We ran optB88-vdW//r²SCAN+rVV10 on (1-ethyl-1,4-cyclohexadiene)(ethylbenzene)ruthenium adsorbed on a full inhibitor layer of pyridine (bound by pyridine → C5H4N* + ½ H2; 4.7 per nm²), less one molecule per cell, on Cu(111) (clean surface) (1.48 nm² cell) (remark: not checked against measurements) and found that its molecular adsorption energy (negative if bound) is -1.16 eV.

When (dimethylamino)dimethyl(octyl)silane adsorbed on amorphous HfO₂ film surface with an areal OH density of 6.7/nm² (2.39 nm² cell) is calculated with HSE06-D3(BJ)//r²SCAN+rVV10 (remark: not checked against measurements; includes a rearrangement of the surface; one patch of a glass that a learned potential made), the molecular adsorption energy (negative if bound) is -2.14 eV.

We ran rev-vdW-DF2//r²SCAN+rVV10 on HfCl4 adsorbed on a full inhibitor layer of (3-aminopropyl)triethoxysilane (bound by APTES → SiC7H18NO2* + C2H5O*; 1.3 per nm²) on W(110) (clean surface) (1.48 nm² cell) (remark: not checked against measurements; the adsorbed precursor has a lower state, perhaps behind a barrier; the reference layer relaxed to a lower form) and found that its molecular adsorption energy (negative if bound) is -0.45 eV.

We ran r²SCAN+rVV10 on HfCl4 adsorbed on a full inhibitor layer of 1,3-diisopropylimidazol-2-ylidene (bound by IiPr → C9H15N2* + ½ H2; 1.9 per nm²), less one molecule per cell, on Ru(0001) (clean surface) (1.57 nm² cell) (remark: not checked against measurements) and found that its molecular adsorption energy (negative if bound) is -3.26 eV.

We ran optB88-vdW//r²SCAN+rVV10 on H2 adsorbed on a full inhibitor layer of octylphosphonic acid (bound by OctPO3H2 → PC8H18O3* + ½ H2; 5.0 per nm²) on bare TiN(100) slab (1.78 nm² cell) (remark: r2SCAN+rVV10 missed its lab check on layers' densities and losses) and found that its molecular adsorption energy (negative if bound) is -0.08 eV.

We ran r²SCAN+rVV10 on Co(CO)3(NO) adsorbed on a full inhibitor layer of (dimethylamino)trimethylsilane (bound by SiMe3(NMe2) + H* → SiC3H9* + C2H7N; 0.7 per nm²) on SiOCH, modeled as methylated amorphous SiO₂ with 2.8 Si-CH₃ and 1.4 OH per nm² (1.45 nm² cell) (remark: not checked against measurements; one patch of a glass that a learned potential made; the slab may have a lower form) and found that its molecular adsorption energy (negative if bound) is -0.55 eV.

We ran optB88-vdW//r²SCAN+rVV10 on bis(2,4-dimethylpentadienyl)ruthenium adsorbed on amorphous Al₂O₃ film surface with an areal OH density of 7.2/nm² (2.22 nm² cell) (remark: not checked against measurements; one patch of a glass that a learned potential made; the slab has a lower form) and found that its molecular adsorption energy (negative if bound) is -1.32 eV.

When H2 adsorbed on Si(100)-(2×1), with one H on each dimer atom, carrying the product of Si-H* + MoCp2H2 → Si-MoH2(C5H5)* + CpH (1.18 nm² cell) is calculated with ωB97M-V//r²SCAN+rVV10 (remark: not checked against measurements; the precursor's own reaction is doubtful), the molecular adsorption energy (negative if bound) is -0.05 eV.